Calculated properties

1. Al1 Pt2 in Pnma, r2SCAN-relaxed structure, b < a < c: r²SCAN + Boltzmann transport with a constant mean free path (remark: not checked against measurements) transverse orbital magnetoresistance Δρ/ρ (averaged over three axes, with field times mean free path at 100 T nm) 1.4 %, transverse orbital magnetoresistance Δρ/ρ (averaged over three axes, with field times mean free path at 1000 T nm) 44 %, longitudinal orbital magnetoresistance Δρ/ρ (averaged over three axes, with field times mean free path at 100 T nm) 0.82 %, longitudinal orbital magnetoresistance Δρ/ρ (averaged over three axes, with field times mean free path at 1000 T nm) 21 %
2. Li2 Sb1 in P-62c, structure optimized with r2SCAN: r²SCAN with spin–orbit coupling + Boltzmann transport with a constant mean free path (remark: not checked against measurements) transverse orbital magnetoresistance Δρ/ρ (averaged over three axes, with field times mean free path at 100 T nm) 1.0 %, transverse orbital magnetoresistance Δρ/ρ (averaged over three axes, with field times mean free path at 1000 T nm) 56 %, longitudinal orbital magnetoresistance Δρ/ρ (averaged over three axes, with field times mean free path at 100 T nm) 0.44 %, longitudinal orbital magnetoresistance Δρ/ρ (averaged over three axes, with field times mean free path at 1000 T nm) 15 %
3. B2 Lu1 Rh3 in P6/mmm, structure optimized with r2SCAN: HSE06 + Boltzmann transport with a constant mean free path (remark: not checked against measurements) transverse orbital magnetoresistance Δρ/ρ (averaged over three axes, with field times mean free path at 100 T nm) 1.7 %, transverse orbital magnetoresistance Δρ/ρ (averaged over three axes, with field times mean free path at 1000 T nm) 47 %, longitudinal orbital magnetoresistance Δρ/ρ (averaged over three axes, with field times mean free path at 100 T nm) 0.87 %, longitudinal orbital magnetoresistance Δρ/ρ (averaged over three axes, with field times mean free path at 1000 T nm) 15 %
4. B19 MoRh, r2SCAN-relaxed structure, b < a < c: HSE06 + Boltzmann transport with a constant mean free path (remark: not checked against measurements; the lattice has imaginary phonons at 295 K in one or more functionals) transverse orbital magnetoresistance Δρ/ρ (averaged over three axes, with field times mean free path at 100 T nm) 0.81 %, transverse orbital magnetoresistance Δρ/ρ (averaged over three axes, with field times mean free path at 1000 T nm) 19 %, longitudinal orbital magnetoresistance Δρ/ρ (averaged over three axes, with field times mean free path at 100 T nm) 0.26 %, longitudinal orbital magnetoresistance Δρ/ρ (averaged over three axes, with field times mean free path at 1000 T nm) 5.0 %
5. Nb2CS MAX phase, structure optimized with r2SCAN: HSE06 + Boltzmann transport with a constant mean free path (remark: not checked against measurements) transverse orbital magnetoresistance Δρ/ρ (averaged over three axes, with field times mean free path at 100 T nm) 1.7 %, transverse orbital magnetoresistance Δρ/ρ (averaged over three axes, with field times mean free path at 1000 T nm) 47 %, longitudinal orbital magnetoresistance Δρ/ρ (averaged over three axes, with field times mean free path at 100 T nm) 0.56 %, longitudinal orbital magnetoresistance Δρ/ρ (averaged over three axes, with field times mean free path at 1000 T nm) 12 %
6. As2 Rh2 Sr1 in I4/mmm, structure optimized with r2SCAN: LAK + Boltzmann transport with a constant mean free path (remark: not checked against measurements) transverse orbital magnetoresistance Δρ/ρ (averaged over three axes, with field times mean free path at 100 T nm) 0.90 %, transverse orbital magnetoresistance Δρ/ρ (averaged over three axes, with field times mean free path at 1000 T nm) 33 %, longitudinal orbital magnetoresistance Δρ/ρ (averaged over three axes, with field times mean free path at 100 T nm) 0.30 %, longitudinal orbital magnetoresistance Δρ/ρ (averaged over three axes, with field times mean free path at 1000 T nm) 10 %
7. Ca1 Cu4 P2 in P4_2/mnm, structure optimized with r2SCAN: r²SCAN + Boltzmann transport with a constant mean free path (remark: not checked against measurements) transverse orbital magnetoresistance Δρ/ρ (averaged over three axes, with field times mean free path at 100 T nm) 1.4 %, transverse orbital magnetoresistance Δρ/ρ (averaged over three axes, with field times mean free path at 1000 T nm) 40 %, longitudinal orbital magnetoresistance Δρ/ρ (averaged over three axes, with field times mean free path at 100 T nm) 0.95 %, longitudinal orbital magnetoresistance Δρ/ρ (averaged over three axes, with field times mean free path at 1000 T nm) 21 %
8. rock-salt ScP in Fm-3m, structure optimized with r2SCAN: r²SCAN + Boltzmann transport with a constant mean free path (remark: not checked against measurements) transverse orbital magnetoresistance Δρ/ρ (averaged over three axes, with field times mean free path at 100 T nm) 1.3 %, transverse orbital magnetoresistance Δρ/ρ (averaged over three axes, with field times mean free path at 1000 T nm) 72 %, longitudinal orbital magnetoresistance Δρ/ρ (averaged over three axes, with field times mean free path at 100 T nm) 0.092 %, longitudinal orbital magnetoresistance Δρ/ρ (averaged over three axes, with field times mean free path at 1000 T nm) 1.5 %